DFT results

At the r²SCAN+rVV10 level, the 121Sb Mössbauer spectrum of lanthanum rhodium antimonide (LaRhSb2) (space group P4/nmm, tetragonal) shows a site-averaged isomer shift δIS (rel. to InSb) of 0.16 mm/s.
According to r²SCAN, NbV2Al2 intermetallic (space group C2/m, monoclinic) has a net magnetization of 0.0 μB/atom.